DFT results

We ran DFT (LDA) on hexagonal K-Na-Bi compound K$_{2}$NaBi(10$\bar{1}$0) surface (P6$_{3}$/mmc) (thickness t = 14.8 Å) and found that its computed energy gap is 0.00 eV.
When triclinic Sc5 Se5 Te1 (P$\bar{1}$) is calculated with DFT-r2SCAN, the unit-cell parameter a is 5.549 Å, the cell length b is 6.730 Å and the c-axis length is 7.804 Å.